Computed values

Q: What does GGA-PBEsol give for delta-AuSn (P63/mmc, #194) (biaxially strained by -1.5% in the (11-20) plane)?
A: The εzz (z normal to the (11-20) plane) is 1.765 %.

Task: estimate the r2SCAN meta-GGA result for BeZn3S4 (P3m1, #156) (biaxially strained by +2% in the (11-20) plane).
Answer: εzz (z normal to the (11-20) plane) -1.452 %

Q: What does GGA-PBEsol give for ordered Sc0.5In0.5N (R-3m, #166) (biaxially strained by +1% in the (11-20) plane)?
A: The εzz (z normal to the (11-20) plane) is -0.537 %.

Task: estimate the GGA-PBEsol result for Ti5CN4 (R-3m) (-1% biaxial strain in the (11-20) plane).
Answer: εzz (z normal to the (11-20) plane) 0.633 %

Q: What does GGA-PBE give for LaCrGe3 (P63/mmc, #194) (biaxially strained by -1.5% in the (11-20) plane)?
A: The εzz (z normal to the (11-20) plane) is 0.786 %.

Task: estimate the GGA-PBEsol result for wurtzite magnesium selenide (biaxially strained by +4.5% in the (11-20) plane).
Answer: εzz (z normal to the (11-20) plane) -4.065 %

Q: What does GGA-PBE give for paraelectric lithium niobate (biaxially strained by -2% in the (11-20) plane)?
A: The εzz (z normal to the (11-20) plane) is 1.203 %.

Q: What does GGA-PBEsol give for wurtzite cadmium oxide (biaxially strained by +2% in the (11-20) plane)?
A: The εzz (z normal to the (11-20) plane) is -2.808 %.

Task: estimate the r2SCAN meta-GGA result for VPbS2 (P63/mmc, #194) (biaxially strained by -1% in the (11-20) plane).
Answer: εzz (z normal to the (11-20) plane) 0.445 %

Task: estimate the GGA-PBEsol result for NiAs-type CrTe (P63/mmc) (-2.4% biaxial strain in the (11-20) plane).
Answer: εzz (z normal to the (11-20) plane) 1.330 %

Q: What does GGA-PBE give for MnZn4S5 (P3m1, #156) (biaxially strained by -0.8% in the (11-20) plane)?
A: The εzz (z normal to the (11-20) plane) is 0.700 %.

Task: estimate the GGA-PBEsol result for Ba3SrTa2O9 (P-3m1, #164) (biaxially strained by +1.6% in the (11-20) plane).
Answer: εzz (z normal to the (11-20) plane) -1.052 %

Q: What does r2SCAN meta-GGA give for TiMo3CN3 (P3m1, #156) (biaxially strained by -0.75% in the (11-20) plane)?
A: The εzz (z normal to the (11-20) plane) is 0.505 %.

Q: What does GGA-PBE give for FeNiGe (P63/mmc, #194) (biaxially strained by +2.4% in the (11-20) plane)?
A: The εzz (z normal to the (11-20) plane) is -2.760 %.

Q: What does GGA-PBE give for NiAs-type PtSb (P63/mmc, #194) (biaxially strained by +1% in the (11-20) plane)?
A: The εzz (z normal to the (11-20) plane) is -1.229 %.

Task: estimate the GGA-PBEsol result for VMo2N3 (P-6m2, #187) (biaxially strained by +0.8% in the (11-20) plane).
Answer: εzz (z normal to the (11-20) plane) -0.577 %